Calculated properties

Formula; Symmetry; Case; measured; Functional; Result
ordered Ta0.8Nb0.2W; No. 123; -; -; PBEsol; computed band gap Eg 0.00 eV
Pb3Se2Te; No. 164; -; -; PBEsol; cell volume per atom 30.0 Å^3/atom
Sr2YBiO6; No. 12; -; -; DD-PBE0+SOC; computed lowest direct band-gap energy E_dir 4.493 eV
InSbSe3; No. 36; -3% uniaxial strain parallel to [100]; unstrained InSbSe3 (α, orthorhombic): band gap 1.1 eV; HSE06+D3(BJ); computed band gap Eg 0.93 eV